Simulation summary

| Compound | System | Theory | Remark | Result |
|---|---|---|---|---|
| Ir(CH<sub>2</sub>CHCH<sub>2</sub>)<sub>3</sub>* → Ir(CH<sub>2</sub>CHCH<sub>2</sub>)<sub>2</sub>(CH<sub>2</sub>CHCH)* + H* on Ir(111) already carrying 5.0 × 10¹⁴ O adatoms/cm² | surface cell area 1.61 nm² | r²SCAN+rVV10//rev-vdW-DF2 | the same calculation in rev-vdW-DF2 missed its lab check on clean surfaces' barriers; the barrier may be far too high, as the top wasn't joined to the reactant; the barrier may be too low, as DFT didn't follow the whole path; no saddle, as the path falls straight to the products | top of the proposed energy profile, referenced to the adsorbed reactant 0.17 eV |
| wurtzite ZnO | silver-silicon pair (AgZn–SiZn), q = +1, point group C1 | RPBE at r²SCAN's lattice | - | mean Si–O distance (defect Si to 4 O neighbours) 1.661 Å |
| gaseous SnF3 | name: tin trifluoride | binary-encounter-Bethe (BEB) theory on G0W0 levels//ωB97X-D3(BJ) | not checked against measurements | total ionization cross section at an incident electron energy of 12 eV 0.0206 Å²; total ionization cross section at an incident electron energy of 15 eV 0.153 Å²; total ionization cross section at an incident electron energy of 20 eV 1.36 Å²; total ionization cross section at an incident electron energy of 30 eV 3.50 Å²; total ionization cross section at an incident electron energy of 50 eV 5.65 Å²; total ionization cross section at an incident electron energy of 70 eV 6.49 Å² |
| cubic In<sub>2</sub>O<sub>3</sub> | palladium-for-indium substitution (PdIn), charge 0, spin 1/2, on the In site with 6 O at a mean 2.18 Å, about Ci symmetry, nucleus: Pd with 6 O at 2.06 to 2.27 Å, part of the defect and with the most spin | DD-PBE0 on HSE06 geometries | - | spin density integrated over the atom's Voronoi cell 0.641 electrons |